DFT results

crystal & case & functional & remark & d(Ga–Br) of the new bond in the product [angstrom] \\
\hline
clean In$_{0.5}$Ga$_{0.5}$As(110) surface & etch step *GaBr + HBr(g) → *GaBr-Br + H (on 1 As), where Br is shared with Ga (HBr splitting its H-Br bond; once the site has reacted with 1 HBr), computational cell spanning 1.46 nm² in the surface plane & r2SCAN+rVV10 & the alloy is an ordered stand-in & 2.52 \\